Task: estimate the r2SCAN+rVV10 result for Cs2MgTiS4 (Fddd).
Answer: energy spacing of the two uppermost valence bands 0.00 eV

Task: estimate the DFT-r2SCAN result for InAlN2 (I-42d).
Answer: energy spacing of the two uppermost valence bands 0.05 eV

Q: What does r2SCAN+rVV10 give for Sr5P4 (Cmce)?
A: The energy spacing of the two uppermost valence bands is 0.33 eV.

Task: estimate the DFT-r2SCAN result for Li2Pb3HfS6 (C2/m).
Answer: energy spacing of the two uppermost valence bands 0.99 eV

Q: What does DFT-r2SCAN give for CsLa(NH2)4 (Cc)?
A: The energy spacing of the two uppermost valence bands is 0.00 eV.

Task: estimate the DFT-r2SCAN result for Li3AlF6 (Pna2_1).
Answer: energy spacing of the two uppermost valence bands 0.00 eV

Q: What does DFT-r2SCAN give for Cs2CdSnO4 (I-4)?
A: The energy spacing of the two uppermost valence bands is 0.13 eV.

Task: estimate the DFT-r2SCAN result for Ca4Al2Si2O11 (C2).
Answer: energy spacing of the two uppermost valence bands 0.01 eV

Task: estimate the DFT-r2SCAN result for CsRbSeO3 (P-3m1).
Answer: energy spacing of the two uppermost valence bands 0.00 eV

Task: estimate the DFT-r2SCAN result for K4CrO4(NO3)2 (P2_1/c).
Answer: energy spacing of the two uppermost valence bands 0.00 eV

Q: What does r2SCAN+rVV10 give for RbLiZrBr6 (P-31c)?
A: The energy spacing of the two uppermost valence bands is 0.00 eV.

Q: What does r2SCAN+rVV10 give for Ag2HgSiTeS3 (Cm)?
A: The energy spacing of the two uppermost valence bands is 0.66 eV.

Q: What does r2SCAN+rVV10 give for Tl4SmDy3S8 (R-3m)?
A: The energy spacing of the two uppermost valence bands is 0.70 eV.

Task: estimate the DFT-r2SCAN result for antifluorite Mg2Pb.
Answer: energy spacing of the two uppermost valence bands 0.00 eV

Q: What does r2SCAN+rVV10 give for C17H11Cl2N3Zn (P-1)?
A: The energy spacing of the two uppermost valence bands is 0.24 eV.

Q: What does r2SCAN+rVV10 give for Cs3IF2 (Immm)?
A: The energy spacing of the two uppermost valence bands is 0.04 eV.

Q: What does DFT-r2SCAN give for YVO4 (P4/nbm)?
A: The energy spacing of the two uppermost valence bands is 0.00 eV.

Q: What does r2SCAN+rVV10 give for C5H4Br2CuN (P2_1/c)?
A: The energy spacing of the two uppermost valence bands is 0.00 eV.

Q: What does r2SCAN+rVV10 give for (NH4)2PdBr6 (Fm-3m)?
A: The energy spacing of the two uppermost valence bands is 0.00 eV.

Task: estimate the DFT-r2SCAN result for ZnUO4 (Cmmm).
Answer: energy spacing of the two uppermost valence bands 0.45 eV

Q: What does DFT-r2SCAN give for Li3AgSe2 (Ibam)?
A: The energy spacing of the two uppermost valence bands is 0.18 eV.

Task: estimate the DFT-r2SCAN result for CsRbRe2O8 (R-3m).
Answer: energy spacing of the two uppermost valence bands 0.00 eV

Q: What does DFT-r2SCAN give for Sr2H3Br (P-3m1)?
A: The energy spacing of the two uppermost valence bands is 2.63 eV.

Q: What does DFT-r2SCAN give for K2Be2SnF8 (R-3m)?
A: The energy spacing of the two uppermost valence bands is 1.72 eV.